formula; symmetry; case; theory; remark; work function [eV]
Ir₄FeRu₄; I4/mmm; (100) surface, 8.0 Å thick film; PBEsol; -; 4.74
NbMo2Se6; -; neutral Se vacancy (next to 3 Mo) in a sheet, 27-atom cell; r²SCAN; doubtful; 5.47
InAgAu₂Co; P3m1; (112̄0) surface, 8.7 Å thick film; PBEsol; doubtful: the cells may differ in a second way, such as a distortion that only some of them made, so their differences needn't come from the stated change; 4.64
MgSc3Zn; -; (010) film, about 10 Å thick ({001} on the underlying tetragonal axes), with Lu for the outermost Sc; PBEsol; -; 3.33
CuSr₂; C2/m; (010) surface, 4.3 Å thick film; r²SCAN; -; 2.53
AlMg₂Ca₃; -; thin (110)-oriented layer, thickness ≈ 11 Å, La substituted for the outermost Ca; PBEsol; -; 3.13
SnVO₄; I4₁md; (110) surface, 13.9 Å thick film; PBEsol; doubtful; 5.65
Ga₂MgSiN₄; I4̄2m; (100) surface, 6.8 Å thick film; PBEsol+D3(BJ); -; 5.69
CaCoNi2Ga4; R-3m; (11-20) surface, 4.0 Å film; PBEsol; -; 4.23
V3W3Cr2; -; (010) film, about 8 Å thick ({110} on the underlying tetragonal axes), with Ta for the outermost V; HSE06; -; 4.98
CaIr2GaSi; -; (100) film, about 8 Å thick (on the ordered crystal's own axes), with Sr for the outermost Ca; HSE06; -; 3.81
SrPd2Ge2; I4/mmm; (100) surface, 6.6 Å film; PBEsol; -; 3.69
dihafnium sulfide; P3̄m1; (112̄0) surface, 8.5 Å thick film; PBEsol; -; 3.42
RuRh8; I4/mmm; (100) surface, 8.0 Å film; HSE06; -; 4.25
GaInAu₃Sb; P2₁/m; (001) surface, 8.1 Å thick film; PBEsol; -; 4.36
In2Se; P-3m1; (10-10) surface, 10.5 Å film; r²SCAN; -; 3.79
Au₃Sc; Pmmn; (100) surface, 9.6 Å thick film; r²SCAN; -; 4.45
In₆Pt₄Ba; I4̄2m; (001) surface, 10.0 Å thick film; HSE12; -; 4.08
Bi2Sb2Ga2Te9; -; Ge substituting for Sb in a sheet, 1 in 4; HSE06; -; 5.00
ordered Sr₀.₅Ca₀.₅Ag; P4/mmm; (110) surface, 10.6 Å thick film; r2SCAN+D3(BJ)-ATM; -; 2.63
Pt₂Ta; Cmcm; (001) surface, 9.5 Å thick film; PBEsol; -; 5.03
Pt₃Nb₂; Immm; (001) surface, 7.1 Å thick film; r²SCAN; -; 5.37
Ti₂HfSi₂; P4/mbm; (101) surface, 10.5 Å thick film; r²SCAN; -; 3.70
Ca5Ag4Zn; P4/mmm; (101) surface, 3.6 Å film; HSEsol; -; 3.09
PtRh₂; I4/mmm; (100) surface, 4.1 Å thick film; WC; -; 4.53
Ta3Mo; Imma; (001) surface, 9.2 Å film; r2SCAN+SOC; -; 4.93
Pd₂MgAs; Pnma; (001) surface, 14.0 Å thick film; HSEsol; -; 4.64
Ti₆C₂N; P4₂/mnm; (100) surface, 9.9 Å thick film; LDA; -; 2.74
Sc₄O₅; I4/m; (001) surface, 8.6 Å thick film; PBEsol; -; 1.45
Cr₂V; Cmcm; (010) surface, 6.1 Å thick film; PBEsol; -; 4.95
TiTaMoAl; P4mm; (110) surface, 9.2 Å film; PBEsol; -; 4.87
Pt2PdSn6; P-3m1; (10-10) surface, 11.8 Å film; LDA; -; 4.62